Calculated properties

C–SiH₂ bond scission in cyclo[CH(SiH₂)CHCHCHCH]* giving (Cp)* + SiH₂* on Mo/Si-terminated tetragonal MoSi₂(110); r2SCAN+rVV10//rev-vdW-DF2 (remark: not checked against measurements); reaction energy relative to isolated adsorbed species, without coadsorbate interactions 0.06 eV
amorphous GeO2, reaction Ge-O + NH3 → Ge-NH2 + H-O of one molecule with one Ge-O bond, at one 1.76 Å bond picked as typical, with the attacked Ge bonded to O at 1.74, O at 1.75, O at 1.76 and O at 1.77 Å, and the leaving O to 2 Ge at an angle of 126° to the bond; rev-vdW-DF2 on r2SCAN+rVV10 geometries (remark: the same calculation in r2SCAN+rVV10 missed its lab check on reaction energies; a learned potential made the glass; other bonds change too; the attacked bond doesn't fully break); overall reaction energy from the free gas molecule and guest-free glass to the product (negative if downhill) 0.12 eV
Si0.5Ge0.5(100)-(2×1), with one Cl on each dimer atom, etch step (*Si)SiCl3 → *SiCl + SiCl2(g) (SiCl2 leaving; once the site has reacted with 2 HCl), at the Si that starts bonded to Cl at 2.04, Cl at 2.04, Cl at 2.04 and Si at 2.38 Å, whose 2.04 Å bond breaks, whose 2.38 Å bond breaks, 1.22 nm² cell; rev-vdW-DF2//r2SCAN+rVV10 (remark: not checked against measurements; includes the strain of a crowded layer; may include the relief of strain in an etched pit; one random arrangement of the alloy); reaction energy, products adsorbed (before desorption) 0.99 eV
step NH₃* + I* -> NH₂* + HI* over Al-terminated D0₂₃ ZrAl₃(110); rev-vdW-DF2 (remark: not checked against measurements); reaction energy relative to isolated adsorbed species, without coadsorbate interactions 1.00 eV
surface reaction CH₃C(CH)N_ads → CH₂C(CH)N_ads + H_ads on CoSi₂(110), Co/Si termination; rev-vdW-DF2 (remark: not checked against measurements); reaction energy relative to isolated adsorbed species, without coadsorbate interactions 0.02 eV
the reaction [CH3][N]1[Si]2[N]([CH3])[C]12[CH3]* → cyclo[C(CH3)N(CH3)SiN(CH3)]* on Ni(111); rev-vdW-DF2 (remark: not checked against measurements); reaction energy relative to isolated adsorbed species, without coadsorbate interactions 0.43 eV
reaction SiHC(CH3)(NCH3)2* → Me-amd* + SiH* on Ni/Si-terminated NiSi(010) (axes b < a < c), Me-amd: N,N'-dimethylacetamidinate; RPBE//rev-vdW-DF2 (remark: not checked against measurements); reaction energy relative to isolated adsorbed species, without coadsorbate interactions -1.28 eV
elementary step Al(CH₃)ClI* → Al(CH₃)Cl* + I* on the Al/Cu-terminated θ-CuAl₂(101) surface; optB88-vdW//rev-vdW-DF2 (remark: this method puts whole depositions too far uphill); reaction energy relative to isolated adsorbed species, without coadsorbate interactions -0.07 eV